Calculated properties

Within LDA, tetragonal (P42/nmc) HfO2 with Y on 6.25% of the cation sites and Nb on 6.25% of the cation sites (clamped to the polar phase's (001) plane at -2% biaxial strain, in its own lowest orientation, one quasi-random Hf28Y2Nb2O64 cell) (remark: not checked against measurements; the tetragonal cell is distorted, and is tetragonal only on average) is found to have a smallest of the three pseudocubic lattice parameters of 4.889 Å, a length of the middle pseudocubic axis of 5.085 Å and a largest of the three pseudocubic cell lengths of 5.178 Å.

Within LAK on r²SCAN geometries, a Ga atom (bonded to 4 O at 1.83 to 1.90 Å) (the higher in coupling of 2 such) in Ga-Zn-O in the amorphous phase (Ga:Zn at. ratio 1:5) (defect-free, melt-quenched sample 2) (remark: such values missed their lab check; a learned potential made the glass) is found to have a ⁷¹Ga C_Q of 10.4 MHz.

wurtzite-structure GaN with 4.17% of its cation sites occupied by B ((0001) film, in-plane biaxial strain +3%, a single quasi-random Ga46B2N48 configuration) was studied in r²SCAN+rVV10 (remark: not checked against measurements), where its clamped static relative permittivity perpendicular to the c axis equals 10.84 and its ε33^S (static) equals 10.96.

Within DD-r²SCAN, a defect pair of a Li interstitial defect and C incorporated on the O sublattice in monoclinic hafnium oxide (lowest-energy structure taken separately for each charge) (remark: not checked against measurements) is found to have a relaxation volume for q = -1, EF at the VBM of 11.2 Å³, a trace of the relaxation volume tensor for q = -1, EF at the CBM of 10.0 Å³, a change in formation energy per unit tensile biaxial strain in the (001) plane for charge state -1 with the Fermi level at the valence band maximum of -159 meV/% and a formation energy change per unit tensile strain under [100] uniaxial stress, q = -1, EF at the valence band maximum of -150 meV/%.

wurtzite ZnO:La with 4.17% cation-site substitution and 2.08% of cation sites vacant for charge compensation (stress-free, Zn45La2O48 SQS supercell, one configuration) was studied in r²SCAN+rVV10 (remark: this method missed its lab check), where its ε∞ (E ⊥ c) equals 4.30 and its high-frequency relative permittivity ε∞ along c equals 4.39.

Within harmonic transition-state theory on optB88-vdW//rev-vdW-DF2, the reaction H2O* + O* → 2 OH* on Si-terminated C54-TiSi2(111) (remark: the same calculation in rev-vdW-DF2 missed its lab check on barriers) is found to have a common logarithm of the rate constant of the forward reaction in s⁻¹ per site, at 200 °C and unit coverages of 12.1, a common logarithm of the rate constant of the forward reaction in s⁻¹ per site, at 300 °C and unit coverages of 12.0, a common logarithm of the rate constant of the forward reaction in s⁻¹ per site, at 400 °C and unit coverages of 11.9 and a log10 of the site-normalized backward rate constant in s⁻¹ at unit coverages, 300 °C of 11.0.

An O atom (bonded to 2 In and 2 Zn at 1.96 to 2.20 Å) in amorphous 1:1:4 indium-gallium-zinc oxide (defect-free, melt-quenched sample 3) was studied in r²SCAN with semicore states (remark: such values missed their lab check; a learned potential made the glass), where its ¹⁷O quadrupole coupling C_Q (eQV_zz/h) equals -2.57 MHz.

the gas-phase ion-pair formation e⁻ + CrOF3 → CrOF2⁺ + F⁻ + e⁻ was studied in ωB97M-V//ωB97X-D3(BJ) (remark: not checked against measurements; the double hybrid and the other functionals disagree), where its thermodynamic threshold (T = 0 K) equals 11.42 eV.

interstitial N at the (101) twin boundary in MnP-type NiSi (1.98 solute atoms per nm²) was studied in r2SCAN (remark: a lower structure may exist), where its shortest nitrogen-silicon distance equals 1.78 Å, its shortest nitrogen-nickel distance equals 1.92 Å, its Bader-analysis charge state of the nitrogen solute (negative = electrons gained) equals -2.30 e and its additional expansion perpendicular to the boundary plane vs. the clean boundary equals 0.08 Å.

Li incorporated on the Al sublattice in α-alumina (lowest-energy structure taken separately for each charge) was studied in DD-r²SCAN (remark: not checked against measurements), where its relaxation volume of the defect with charge 0 equals 3.5 Å³, its rate of change of formation energy with (001) in-plane biaxial tensile strain at charge 0 equals -157 meV/%, its rate of change of the formation energy with uniaxial-stress tensile strain along [100], q = 0, lowest value over orientations equals -90 meV/% and its rate of change of the formation energy with uniaxial-stress tensile strain along [100], q = 0, highest value over orientations equals -13 meV/%.

P in place of one N atom 2.1 Å below the TiN(100) surface was studied in RPBE on rescaled rev-vdW-DF2 geometries (remark: the same calculation in rev-vdW-DF2 missed its lab check on pure metals), where its substitution energy (P taken from gaseous PH3 minus 3/2 H2, N returned to gaseous NH3 minus 3/2 H2) equals 3.10 eV and its segregation energy E_seg with respect to the same type of site at a depth of 4.3 Å (negative if this site is favoured) equals -0.02 eV.

Within a mean-field microkinetic model on optB88-vdW//rev-vdW-DF2 (worse than guessing on published processes), thermally activated ALD of Ir on the (211) face of iridium by dosing bis(ethene)(cyclopentadienyl)iridium and then O3 (doses: 10 Pa for 2 s then 100 Pa for 10 s, with 5 s purges) (remark: this model missed its lab check; every site acts as a step edge in the model; the precursor already loosens a ligand as it lands; the model has no sink for the precursor's carbon, so any that stays limits growth; saturation is unsure, as dense layers rebuild the surface; self-limited growth; the outcome rests on a by-product's vapour pressure, which is very unsure) is found to have a net growth per cycle of iridium at a deposition temperature of 400 °C of 2.5 atoms/nm².

The band of the bend of CH bonded to two C (the 5th highest in wavenumber of 8 such; 2 modes per cell) at the reacting site after the step aniline → NHPh* + H* (aniline dissociates at a bond to H) on uncovered (111) face of copper (0.9 nm² surface cell) was studied in r²SCAN+rVV10 (remark: such values missed their lab check in r2SCAN+rVV10; the product may have lower forms), where its lowest harmonic frequency in the band equals 947 1/cm and its harmonic vibrational frequency of the band's highest mode equals 977 1/cm.

Within r²SCAN ΔSCF on r²SCAN+rVV10 geometries, a surface Cl atom (bonded to Si; level with the surface's top heavy atom; one of 4 alike) of α-cristobalite SiO2(101) with 4.9 Cl per nm² (remark: its lab check passed, but had no case like this) is found to have an EB(Cl 2p3/2) (E_vac = 0, calibrated to one experimental line) of 205.94 eV.

Within optB88-vdW//rev-vdW-DF2, the reaction SiClCH3* → SiCH3* + Cl* on Si-terminated IrSi(011) (axes b < a < c) (remark: not checked against measurements) is found to have a ΔE_rxn (species adsorbed separately) of 0.05 eV.

Within r2SCAN, an O vacancy holding one H (charge 0; as H on metal; the missing O was bonded to 3 Ga; nearest metals Ga at 1.7 Å, Ga at 1.8 Å, Ga at 2.1 Å, Ga at 3.4 Å and Ga at 3.4 Å) in a-Ga2O3 (remark: not checked against measurements; a learned potential made the glass; this form is never the stable one in HSE06) is found to have a standard deviation of the full EPR spectrum due to In, Ga and H hyperfine splittings of 103.7 mT, an RMS field spread σB of the whole In, Ga and H EPR hyperfine pattern about its center of gravity (largest single-nucleus contribution excluded) of 28.2 mT and a spin participation ratio (as a fraction of a cell of about 180 atoms) of 0.037.

Within PBEsol ΔSCF on r²SCAN+rVV10 geometries, an N atom (in C2H7AlN; bonded to 2 H and Al; accepting 3 H bonds from N) of the adsorbed product of the step N-AlEt2* + NH3 → N-AlEt(NH2)* + C2H6 (earlier: AlEt3 monomer binds at N-H and loses Et as C2H6) on (0001) surface of β-Si3N4 with NH2 and NH coverages of 6.0 and 6.0 nm⁻² (adsorbed at an areal density of 0.67/nm²) (remark: not checked against measurements; the product may have lower forms) is found to have a ΔBE(N 1s) vs. gas-phase NH3 (reference N bonded to 3 H) of -3.72 eV.

Within harmonic transition-state theory on optB88-vdW//rev-vdW-DF2, the reaction SiCH3* + H* → CH4* + Si* on Si-terminated tetragonal MoSi2(112) precovered with 14.5 O per nm² (1.24 nm² cell) (remark: the same calculation in rev-vdW-DF2 missed its lab check on clean surfaces' barriers; the surface itself rearranges; the layer rearranges into a higher form than its reference, and a lower one may exist; the layer has a lower arrangement that the search missed; may include a further rebuilding of the surface; the products may have a lower form, or attract) is found to have a log10 of the site-normalized backward rate constant in s⁻¹ at unit coverages, 300 °C of 3.1.

Within ωB97M-V/C-PCM//B3LYP-D4, the aqueous cleavage of the Zr-O bond of Zr(OH)3-OSi(OH)3 (a cluster model of a silicate of Zr) by HCl (3 further explicit waters, etchant at 1 mol/L, its parts already together, a path on which the metal first binds the new group) (remark: this method missed its lab check; the vibrations don't confirm a saddle; the metal has fewer neighbors than in many solids, so may react far more easily than its film; the metal may hold too few waters; ωB97M-V's barriers on metals are below measured ones; forms with a further bridge, which can be much lower, were left out) is found to have an activation free energy at 25 °C (largest rise from the reactants or any earlier minimum) of 83.9 kJ/mol and a log10(k_Eyring/s⁻¹) per bond at 25 °C with 1 mol/L pre-associated etchant of -1.9.

Within HSE06 on r²SCAN+rVV10 geometries, the 180° domain wall on (10-10) in wurtzite Al0.796La0.204N (the zigzag inversion boundary IDB*, one random arrangement of 216 sites) (remark: not checked against measurements) is found to have a domain wall energy of 134 mJ/m² and a mean energy barrier for one-step propagation of a planar domain wall of 485 mJ/m².

perovskite SrTiO3 with 2 In for Ti and 1 O vacancy in 4 formula units (lowest arrangement found, stress-free, space group Cm, pseudocubic axes a ≤ b ≤ c) was studied in LDA (remark: the same calculation in r2SCAN+rVV10 missed its lab check; omits the quantum motion that keeps real SrTiO3 non-polar), where its soft-mode frequency (E ∥ a) equals 46 1/cm, its polar soft-mode frequency ωSM along b equals 177 1/cm, its c-axis soft-mode frequency equals 64 1/cm, its Δε_soft/ε_ion along a equals 0.38, its b-axis soft-mode contribution normalized to the b-axis ionic dielectric constant equals 0.14 and its fraction of the c-axis ionic permittivity due to the soft mode equals 0.20.

the gas-phase abstraction pathway from MoOF4 + SiCl3 to MoOF3 + SiCl3F was studied in r²SCAN-D4//ωB97X-D3(BJ) (remark: the same calculation in ωB97M-V missed its lab check on transition metals' reaction enthalpies), where its heat of reaction ΔH at 298 K equals -157.3 kJ/mol.

An O atom (bonded to 1 In and 2 Ga; 3.48 Å from the defect) at an O vacancy (charge 0; the missing O was bonded to 1 In, 1 Ga and 1 Zn; nearest metals Ga at 1.6 Å, In at 1.8 Å, Zn at 1.9 Å, Zn at 3.1 Å and Zn at 3.1 Å) in low-density amorphous InGaZnO4 (5.53 g/cm³) was studied in LAK on r²SCAN geometries (remark: such values missed their lab check; a learned potential made the glass; includes a lasting rearrangement of the glass), where its ¹⁷O quadrupole coupling C_Q (eQV_zz/h) equals 4.58 MHz.

one Cr atom on free-standing pristine monolayer 1T-HfSe2 was studied in RPBE on r²SCAN+rVV10 geometries (remark: not checked against measurements; may not be converged), where its through-plane migration barrier across the sheet from the landing site equals 2.36 eV.